* ferrite (elemental iron), (211) surface plane: DFT (r2SCAN) surface formation energy 2.58 J/m²; vs experiment: Fe (Im-3m): mean surface energy = 2.1 J/m² (generally measured just below the melting point)
* MoAuAsS in P3m1: r²SCAN+rVV10 E_f -0.44 eV atom⁻¹